* orthorhombic ordered W0.5Mo0.5O3 [Pmc2_1], +1.5% biaxial strain in the (001) plane: vdW-DF-C09 electron effective mass m* 0.97 mₑ